When a neutral missing Mo atom in rhombohedral Mo6BaTe8 in R-3, No. 148 (30-site supercell) is calculated with DFT (LDA) (remark: doubtful: the average over energy may be far from the value at the Fermi level itself, and can even change the other way), the density of states within about 0.4 eV of the Fermi level is 0.407 states/eV per atom.